Computed values

When orthorhombic NbB(010)/c-BN(100) is calculated with r2SCAN+rVV10 (remark: this method failed a lab check: work of separation), the interfacial work of separation is 4.41 J/m2.